Calculated properties

Calculations on the neutral point defect S_i in LiSbTi2S6 in R3 (30-site supercell, all Δμ = 0 relative to the elemental phases) with DFT-PBE yield a formation energy of 0.9 eV.
Calculations on a neutral P-on-Mn antisite in MnP in Pnma (32-atom cell, P-rich) with DFT-PBEsol yield a formation energy of 1.5 eV.
With PET-OMat-S (machine-learned potential), we obtain for the neutral point defect Te_i in PdTe2 in Pa-3 (Te-rich environment, 24 atoms per supercell) a formation energy of 2.9 eV.
Calculations on the neutral point defect V_Mg in KMgScN2 in P-4m2 (40-site supercell, all Δμ = 0 relative to the elemental phases) with DFT-PBEsol yield a formation energy of 4.5 eV.
With DFT-PBE, we obtain for the neutral point defect V_P (next to 3 Al and 1 Ga) in InGaAlP3 in P3m1 (24-site supercell, all Δμ = 0 relative to the elemental phases) (remark: doubtful: it includes the strain energy of another functional's geometry) a formation energy of 3.6 eV.
With SevenNet-0 (machine-learned potential), we obtain for the neutral point defect V_Se in rocksalt PbSe in Fm-3m (Pb-rich environment, 32 atoms per supercell) a formation energy of 0.3 eV.
With SevenNet-0 (machine-learned potential), we obtain for the neutral point defect V_Nb in TiNbO4 in Cmmm (24-site supercell, all Δμ = 0 relative to the elemental phases) a formation energy of 4.2 eV.
Calculations on the neutral point defect Hf_Sn (site 2 of 2) in HfSn2GeO8 in Cmm2 (24-site supercell, all Δμ = 0 relative to the elemental phases) with DFT (LDA) (remark: doubtful) yield a formation energy of -5.4 eV.
With r2SCAN+D4, we obtain for a neutral Cd vacancy (site 4 of 4) in Cd6SSe5 in R3 (24-atom cell, from the pure elements) (remark: doubtful: it includes the strain energy of another functional's geometry) a formation energy of 4.1 eV.
Calculations on the neutral point defect Cs_Tl in CsTlClI in P4mm (32-site supercell, all Δμ = 0 relative to the elemental phases) with MACE-MPA-0 (machine-learned potential) yield a formation energy of -1.5 eV.
With DFT-r2SCAN, we obtain for a neutral Se-on-Pd antisite (site 1 of 2) in PdSeS in P21/c (24-atom cell, from the pure elements) (remark: doubtful: it includes the strain energy of another functional's geometry) a formation energy of 1.8 eV.
Calculations on the neutral point defect V_Cd in Mg2CdZnO4 in P3m1 (32-site supercell, all Δμ = 0 relative to the elemental phases) with PW91 (remark: doubtful: it includes the strain energy of another functional's geometry) yield a formation energy of 4.5 eV.
Calculations on the neutral point defect V_Hf in HfTa3C4 in R-3m (32-site supercell, all Δμ = 0 relative to the elemental phases) with RPBE (remark: doubtful: it includes the strain energy of another functional's geometry) yield a formation energy of 5.6 eV.
Calculations on the neutral point defect V_Co (next to 8 Co) in Co2Al in P-3m1 (Al-rich environment, 36 atoms per supercell) with DFT-PBEsol yield a formation energy of 1.3 eV.
Calculations on the neutral point defect Te_i in PtTe in R-3m (Pt-rich environment, 28 atoms per supercell) with DFT-PBEsol (remark: doubtful: it includes the strain energy of another functional's geometry) yield a formation energy of 2.1 eV.
Calculations on the neutral point defect B_i in NbRu3Al2 in Cmmm (24-site supercell, all Δμ = 0 relative to the elemental phases) with rev-vdW-DF2 (remark: doubtful: it includes the strain energy of another functional's geometry) yield a formation energy of 1.7 eV.
Calculations on the neutral point defect V_Na (11-fold site) in Na3BN2 in P21/c (24-site supercell, all Δμ = 0 relative to the elemental phases) with MACE-MPA-0 (machine-learned potential) yield a formation energy of 0.5 eV.
Calculations on the neutral point defect N_i in β-Sn3N4 (Sn-rich environment, 28 atoms per supercell) with DFT-PBEsol yield a formation energy of 0.7 eV.
Calculations on a neutral S-on-Se antisite (site 1 of 3) in Sn2SSe3 in P3m1 (24-atom cell, from the pure elements) with SevenNet-0+D3(BJ) (machine-learned potential) yield a formation energy of -0.2 eV.
With SevenNet-l3i5 (machine-learned potential), we obtain for the neutral point defect Ni_Sn in hexagonal Ni3Sn (Sn-rich environment, 24 atoms per supercell) a formation energy of 1.4 eV.
With DFT-PBE, we obtain for the neutral point defect V_Ge (site 1 of 7) in Ge7Si3 in R3m (Ge-rich environment, 40 atoms per supercell) (remark: doubtful) a formation energy of 2.3 eV.
With DFT-PBEsol, we obtain for a neutral Ti vacancy (site 2 of 3) in ZrTi3O8 in Cm (36-atom cell, from the pure elements) a formation energy of 15.8 eV.
With r2SCAN+rVV10, we obtain for the neutral point defect V_Ge in GeSiO4 in Cmmm (24-site supercell, all Δμ = 0 relative to the elemental phases) (remark: doubtful: it includes the strain energy of another functional's geometry) a formation energy of 11.8 eV.
Calculations on a neutral Ga-on-In antisite in InGaAl2O6 in R3 (40-atom cell, from the pure elements) with DFT-PBE yield a formation energy of -0.8 eV.